Computed values

gas-phase dissociative ionization e⁻ + PH2(NHtBu) → PH2⁺ + NHtBu + 2 e⁻ by r2SCAN-D4//ωB97X-D3(BJ) (remark: not checked against measurements) => thermochemical threshold Eth(0 K) 12.92 eV
AlCl/Rh(211) by RPBE//rev-vdW-DF2 (remark: the same calculation in rev-vdW-DF2 missed its lab check) => adsorption energy, with more negative values meaning stronger binding -3.50 eV, formation energy relative to Al(s), HCl(g) and H₂(g) -3.16 eV
amorphous InGaZnO₄ slab with an areal density of 6.9 OH per nm², etch step *Ga + *OH + HF(g) + HF(g) → *Ga-F + HF(g) + H2O(g) (HF turning OH into H2O, with a second HF as the proton's relay, with its F going to Ga), 1.16 nm² supercell by r2SCAN+rVV10 (remark: not checked against measurements; one patch of a glass that a learned potential made; the surface is metastable, as it has a lower form) => reaction energy ΔE = E(separated products) − E(separated reactants) -0.34 eV, reaction energy from the separated reactants to the separated products, at the best site found -0.39 eV
gaseous LaO, name: lanthanum monoxide by ωB97X-D3(BJ) => zero-point energy 0.052 eV, harmonic vibrational wavenumber 837 cm⁻¹
the gas-phase dissociation TiF2(NMe2) → TiF(NMe2) + F by CCSD(T)//ωB97X-D3(BJ) (remark: not checked against measurements) => bond strength (BDE, 0 K) 6.70 eV
reaction [ZrCl₂(H₂O)₆]²⁺ + Cl⁻ ⇌ [ZrCl₃(H₂O)₄]⁺ + 2 H₂O in aqueous solution by ωB97M-V/SMD//B3LYP-D4 with 12 explicit outer waters plus a DLPNO-CCSD(T) correction found without them (remark: the same calculation in ωB97M-V/SMD missed its lab check; the method's mean absolute error on like measurements is 2.3 log units) => log10 of the complex formation constant at 25 °C 1.0
dissociative electron attachment to gas-phase WF₅ yielding F⁻ and WF₄ by r2SCAN-D4//ωB97X-D3(BJ) (remark: not checked against measurements) => thermochemical threshold Eth(0 K) 1.59 eV
CH₃C(CH₂)CCH on CsCl-type RuSi(110) terminated by both Ru and Si by detailed balance with unit sticking on r2SCAN+rVV10//rev-vdW-DF2 (remark: the same calculation in rev-vdW-DF2 missed its lab check on binding energies) => log10 k_des (s⁻¹) at 200 °C -8.2, log10 k_des (s⁻¹) at 300 °C -3.3, log10 k_des (s⁻¹) at 400 °C 0.1